DFT results

At the r²SCAN+SOC level, trigonal zirconium titanium hafnium nitride Zr₂TiHfN₄ [No. 156] shows a density of electronic states g(E) within roughly 0.2 eV on either side of the Fermi level of 0.284 states/eV per atom.

According to MS-B86bl, trigonal Ta₂Si₃C₅ [No. 156] (-2.25% uniaxial strain along [0001]) has a density of electronic states g(E) within roughly 0.2 eV on either side of the Fermi level of 0.275 states/eV per atom, a strain energy of 6.735 meV atom⁻¹ and a σ (uniaxial, tension positive) of -8.021 GPa.

According to WC, cubic ZrV₃ intermetallic [No. 225] has a density of electronic states g(E) within roughly 0.2 eV on either side of the Fermi level of 1.835 states/eV per atom and a Fermi velocity averaged over the Fermi surface of 3.291 10⁵ m/s.

According to BEEF-vdW, tetragonal Mo₂IrZn intermetallic [No. 123] has a density of electronic states g(E) within roughly 0.2 eV on either side of the Fermi level of 0.932 states/eV per atom and a Fermi velocity averaged over the Fermi surface of 3.610 10⁵ m/s.

According to vdW-DF3-opt1, WRu2Zn [Fm-3m] (at 5 GPa) has a density of electronic states g(E) within roughly 0.2 eV on either side of the Fermi level of 0.157 states/eV per atom and a Fermi velocity averaged over the Fermi surface of 5.218 10⁵ m/s.

According to HSEsol+SOC, BaCaGa [P4/nmm] has a density of electronic states g(E) within roughly 0.2 eV on either side of the Fermi level of 0.544 states/eV per atom.

According to r²SCAN+D3(BJ), tetragonal BePbGe₂P₄ [No. 82] has a density of electronic states g(E) within roughly 0.2 eV on either side of the Fermi level of 0.456 states/eV per atom.

At the DFT-LDA level, rhombohedral NbMo₄ intermetallic [No. 166] shows a density of electronic states g(E) within roughly 0.2 eV on either side of the Fermi level of 0.521 states/eV per atom.